an O vacancy–NH complex near the amorphous SiO<sub>2</sub>/amorphous InGaZnO<sub>4</sub> interface (model 2) (a-InGaZnO<sub>4</sub> side of interface 2, d = 0.5 Å) was studied in HISS (remark: one site in one model; the passivant doesn't stay bonded at the defect; not checked against measurements), where its free-radical NH binding energy (positive for binding), total charge +1 unchanged equals 5.14 eV.
Within HSE, an O vacancy with added NH near the interface of amorphous Al2O3 on amorphous InGaZnO4 (2.0 Å into the amorphous Al2O3 from interface 1) (remark: one site in one model; a lower structure may be missing; not checked against measurements) is found to have a NH binding energy in the n-type limit (ε<sub>F</sub> at the CBM of amorphous InGaZnO<sub>4</sub>, isolated-radical reference, positive means bound) of 4.65 eV.
Within HISS, an O vacancy with added NH near the interface of amorphous Al2O3 on amorphous In3GaZn2O8 (0.4 Å into the amorphous In3GaZn2O8 from interface 1) (remark: one site in one model; a lower structure may be missing; not checked against measurements) is found to have a free-radical NH binding energy (positive for binding), total charge +2 unchanged of 1.47 eV and a NH binding energy in the n-type limit (ε<sub>F</sub> at the CBM of amorphous In<sub>3</sub>GaZn<sub>2</sub>O<sub>8</sub>, isolated-radical reference, positive means bound) of 3.99 eV.
V_O with NH added, near the amorphous HfO<sub>2</sub>/amorphous In<sub>2</sub>O<sub>3</sub> interface (a-In<sub>2</sub>O<sub>3</sub> side of interface 1, d = 1.3 Å) was studied in HSE (remark: one site in one model; a nearby site is lower; a lower state of another sort isn't counted; a lower structure may be missing; the passivant doesn't stay bonded at the defect; includes a wider rearrangement of the stack; not checked against measurements), where its energy released on binding a free NH radical with the Fermi level at the top of the amorphous In<sub>2</sub>O<sub>3</sub> valence band equals 5.32 eV and its energy gained on binding a free NH radical with the Fermi energy at midgap in amorphous In<sub>2</sub>O<sub>3</sub> equals 3.28 eV.